First-principles data

Compound; Space group; Functional; Average atomic basin volume of magnesium from Bader analysis [Å^3]; Average atomic basin volume of rhodium from Bader analysis [Å^3]; Average atomic basin volume of palladium from Bader analysis [Å^3]; Average atomic basin volume of silver from Bader analysis [Å^3]
Mg4Rh2PdAg; R-3m; r2SCAN; 5.4; 26.7; 25.1; 24.0